| Crystal | Symmetry | Case | Theory | Remark | Result | measured |
|---|---|---|---|---|---|---|
| GaAl4PAs4 | Cm | Se substituting for As (site 4 of 4), 1 in 16 | DFT (PBEsol) | doubtful: it relaxed to a cell whose proportions differ from the given one's by over 8% | calculated widest DOS gap near the Fermi level EF 1.213 eV; calculated gap between the highest occupied and lowest unoccupied levels 0.000 eV | - |
| (001) MgV₂O₆ surface | C2/c | 5.4 Å thick film | DFT (PBEsol) | - | IP 7.4 eV | - |
| BaMg₆AgAu₃ | Amm2 | - | PET-OMAD-S (machine-learned potential) | - | E_f -0.5 eV/atom | - |
| (112̄0) BaTiH₄ surface | R3̄m | 6.9 Å thick film | PET-OMat-S (machine-learned potential) | - | γ_surf -0.1 J/m^2 | - |
| Pt₂S₂SeTe | P2/m | neutral antisite Pt on the Te sublattice (Pt_{Te}), supercell of 24 atoms | DFT (r2SCAN) | - | near-Fermi-level density of states (DOS, window half-width ≈ 0.4 eV) 0.114 states/eV per atom | - |
| CdHg5SeTe5 | P1 | - | DFT (LDA) | - | calculated gap between the highest occupied and lowest unoccupied levels 0.000 eV | - |
| Ta4Mo3Ir | Pmmm | neutral Ir vacancy, 32-atom cell | DFT (r2SCAN) | - | near-Fermi-level density of states (DOS, window half-width ≈ 0.4 eV) 0.577 states/eV per atom | - |
| La₈Sb₅Te | I4̄ | Pb dopant on a Sb site (Pb_{Sb}) (site 2 of 2), 1 in every 10 substituted | MVS | - | near-Fermi-level density of states (DOS, window half-width ≈ 0.4 eV) 0.918 states/eV per atom | - |
| Na₉Ag₃Sb₄O₁₆ | P2 | - | GW (G₀W₀@r2SCAN) | - | calculated energy gap 2.5 eV | - |
| D022 VPt₃ | I4/mmm | - | DFT (r2SCAN) | - | near-Fermi-level density of states (DOS, window half-width ≈ 0.4 eV) 0.853 states/eV per atom; electron spin polarization in an energy window around EF 36.78 %; maximum local spin moment 1.350 μB | VPt3 (phase not stated): ordered moment = 1 μB (for V, 1.7 K, atomically ordered) |
| Ba₅Sn₂Bi | Fmmm | Pb dopant on a Bi site (Pb_{Bi}), 1 in every 4 substituted | PET-OMAD-S (machine-learned potential) | - | substitution energy E_sub 0.9 eV | - |
| Hf5ZrN6 | P-6 | - | DFT (PBEsol) | - | volume per atom 13 Å3/atom | - |
| Ti₈Fe₃CoIn₄ | P1 | - | PET-OMat-S (machine-learned potential) | - | transverse acoustic velocity vT in polycrystalline form 2.282 km s⁻¹; elastic-constant Debye temperature TD 297.6 K | - |
| (112̄0) K₂Pb₂AsSb surface | P3m1 | 4.4 Å thick film | HISS | doubtful: it includes the strain energy of another functional's geometry | γ_surf 0.3 J/m^2 | - |
| USb₂ | P4/nmm | Si dopant on a Sb site (Si_{Sb}) (5-fold site), 1 in every 16 substituted | DFT (PBEsol) | - | near-Fermi-level density of states (DOS, window half-width ≈ 0.4 eV) 2.165 states/eV per atom; electron spin polarization in an energy window around EF 3.05 %; total spin moment ms of the cell 0.529 μB; maximum local spin moment 1.761 μB | - |
| La4YIn5 | P4/mmm | (110) surface, 10.8 Å film | DFT (r2SCAN) | - | WF 3.0 eV | - |
| Cd₃Hg₂Te₅ | Cm | neutral antisite Te on the Hg sublattice (Te_{Hg}) (site 2 of 2), supercell of 30 atoms | DFT (r2SCAN) | - | average outward movement of the atoms coordinating the defect site 0.177 Å; maximum displacement of a host atom from its unrelaxed position 0.311 Å | - |
| GdCr2Si2 | I4/mmm | (100) surface, 3.8 Å film | DFT (PBEsol) | - | near-Fermi-level density of states (DOS, window half-width ≈ 0.2 eV) 0.998 states/eV per atom; maximum local spin moment 6.956 μB | - |
| Zr₂PdS₄ | I4₁/amd | neutral antisite Zr on the Pd sublattice (Zr_{Pd}), supercell of 28 atoms | HISS | doubtful | total spin moment ms of the cell 0.500 μB; maximum local spin moment 0.272 μB | - |
| BaSr₄La | Amm2 | - | hybrid DFT (HSE06) | - | near-Fermi-level density of states (DOS, window half-width ≈ 0.4 eV) 1.394 states/eV per atom | - |
| Ti₂CuAl₃ | P6₃/mmc | - | DFT (r2SCAN) | - | calculated energy gap 0.0 eV | - |
| Y₆Co₃Pd₂AuC₃ | C2/m | - | DFT (r2SCAN) | - | average distance d_avg from Pd to the 8 nearest atoms 3.060 Å; average distance d_avg from Au to the 8 nearest atoms 3.082 Å | - |
| Ca4La | R-3m | (11-20) surface, 5.7 Å film | DFT (r2SCAN) | - | near-Fermi-level density of states (DOS, window half-width ≈ 0.2 eV) 1.385 states/eV per atom | - |
| MgSnO₂ | Pmm2 | atomically thin sheet, layer count 1 | rVV10 | - | cleavage energy 0.3 J/m^2 | - |